Computed values

[r2SCAN+rVV10] La₅RhSb₂ (#62): La–Rh nearest-neighbor distance = 2.87 Å, La–Sb nearest-neighbor distance = 3.29 Å
[r²SCAN] Mo₂NiP (#12): Ni–P nearest-neighbor distance = 2.18 Å, Mo–P nearest-neighbor distance = 2.44 Å
[r²SCAN] La₃Ir₂Ga₉ (#71): Ir–Ga nearest-neighbor distance = 2.56 Å, closest Ga–Ga contact distance = 2.63 Å, La–Ga nearest-neighbor distance = 3.16 Å, La–Ir nearest-neighbor distance = 3.16 Å
[r2SCAN+rVV10] InGeAsS (#156): Ge–As nearest-neighbor distance = 2.47 Å, In–S nearest-neighbor distance = 2.51 Å